DFT results

## alpha-Al2O3 (R-3c), P on Al's site, net spin 0 μB at charge +2 and 1 μB at charge +1
HISS results
remark: one charge is never the lowest (negative U); such values missed their lab check
relaxation energy (charge +2, from the geometry of charge +1): 3.14 eV
Huang Rhys factor (charge +2, from the geometry of charge +1): 49
effective phonon energy (charge +2, along the +2/+1 configuration coordinate): 61 meV
effective phonon energy (charge +1, along the +2/+1 configuration coordinate): 44 meV
emission width at 0 K (hole capture at charge +1): 0.79 eV

## monoclinic HfO2 (P21/c), Re at the Hf position (Re_Hf), total magnetic moment 0 μB for q = +3 and 1 μB for q = +2
HSE06 results
remark: such values missed their lab check
relaxation energy (charge +3, from the geometry of charge +2): 0.86 eV
Huang Rhys factor (charge +3, from the geometry of charge +2): 19
effective phonon energy (charge +3, along the +3/+2 configuration coordinate): 36 meV
relaxation energy (charge +2, from the geometry of charge +3): 0.93 eV
Huang Rhys factor (charge +2, from the geometry of charge +3): 21
effective phonon energy (charge +2, along the +3/+2 configuration coordinate): 36 meV

## InGaZnO4 (P2/m), vacancy of Ga next to a vacancy of O, with its cations ordered, on the O site with 2 Ga + 2 Zn neighbours at a mean 2.03 Å, net spin 1 μB at charge +2 and 2 μB at charge +1, in a metastable form at charge +1
HISS results
remark: one charge is never the lowest (negative U); from an extrapolated curve; such values missed their lab check
relaxation energy (charge +1, from the geometry of charge +2): 1.19 eV
Huang Rhys factor (charge +1, from the geometry of charge +2): 47

## β-Si3N4, Ge at the N position (Ge_N), N site with 3 Si ligands, mean bond length 1.73 Å, net spin moment 1 μB when the charge is +2 and 0 μB when it is +1
HISS results
remark: one charge is never the lowest (negative U); such values missed their lab check
relaxation energy (charge +2, from the geometry of charge +1): 0.84 eV
Huang Rhys factor (charge +2, from the geometry of charge +1): 13
effective phonon energy (charge +2, along the +2/+1 configuration coordinate): 54 meV
relaxation energy (charge +1, from the geometry of charge +2): 1.00 eV
Huang Rhys factor (charge +1, from the geometry of charge +2): 14
effective phonon energy (charge +1, along the +2/+1 configuration coordinate): 64 meV

## Si-I, Sb–Se defect pair (Sb_Si–Se_Si), total magnetic moment 0 μB for q = +1 and 1 μB for q = 0
r²SCAN results
remark: it has rearranged away from the named sites; depends on the cell's size; such values missed their lab check
relaxation energy (charge +1, from the geometry of charge 0): 0.04 eV
Huang Rhys factor (charge +1, from the geometry of charge 0): 2.0
effective phonon energy (charge +1, along the +1/0 configuration coordinate): 20 meV
relaxation energy (charge 0, from the geometry of charge +1): 0.03 eV
Huang Rhys factor (charge 0, from the geometry of charge +1): 1.8
effective phonon energy (charge 0, along the +1/0 configuration coordinate): 19 meV

## hexagonal GaN, F–vacancy defect pair (F_N–V_Ga), total magnetic moment 1 μB for q = 0 and 0 μB for q = -1
HISS results
remark: such values missed their lab check
relaxation energy (charge 0, from the geometry of charge -1): 0.71 eV
Huang Rhys factor (charge 0, from the geometry of charge -1): 16
effective phonon energy (charge 0, along the 0/-1 configuration coordinate): 39 meV
relaxation energy (charge -1, from the geometry of charge 0): 0.75 eV
Huang Rhys factor (charge -1, from the geometry of charge 0): 16
effective phonon energy (charge -1, along the 0/-1 configuration coordinate): 42 meV

## 4H-SiC (P63mc), interstitial Ta, net spin 1 μB at charge 0 and 0 μB at charge -1
HSE06 results
remark: such values missed their lab check
relaxation energy (charge 0, from the geometry of charge -1): 0.40 eV
Huang Rhys factor (charge 0, from the geometry of charge -1): 7.3
effective phonon energy (charge 0, along the 0/-1 configuration coordinate): 48 meV
relaxation energy (charge -1, from the geometry of charge 0): 0.36 eV
Huang Rhys factor (charge -1, from the geometry of charge 0): 6.2
effective phonon energy (charge -1, along the 0/-1 configuration coordinate): 49 meV

## alpha-quartz SiO2 (P3221), Be on Si's site, net spin 1 μB at charge -1 and 0 μB at charge -2
HSE06 results
remark: such values missed their lab check
relaxation energy (charge -1, from the geometry of charge -2): 0.94 eV
Huang Rhys factor (charge -1, from the geometry of charge -2): 24
effective phonon energy (charge -1, along the -1/-2 configuration coordinate): 28 meV
relaxation energy (charge -2, from the geometry of charge -1): 1.62 eV
Huang Rhys factor (charge -2, from the geometry of charge -1): 44
effective phonon energy (charge -2, along the -1/-2 configuration coordinate): 31 meV